Computed values

## tetragonal C2 Nb1 Sc1 (space group I41/amd), slab: large
r²SCAN results
remark: −0.28 eV on another face
adsorption energy of H less that of Cl by r2SCAN: 0.58 eV